* oxygen vacancy, amorphous InGaZnO4, 270 K/ps cooling, 168-atom cell, configuration 4: HISS + transition-state theory with r2SCAN prefactors (remark: a learned potential made the glass; not checked against measurements; corrected for the glass's own relaxation) activation energy for defect diffusion (charge +2, 100–400 °C) 1.88 eV, log10 D0 (cm²/s), q = +2, 100–400 °C -0.9